* zinc-blende GaAs (F-43m), Bi on Ga's site, neutral: r2SCAN meta-GGA Bi–As interatomic distance (4 closest As neighbours) 2.79 Å, Bi–As stretching force constant for the 4 nearest As neighbors 5.4 eV/Å²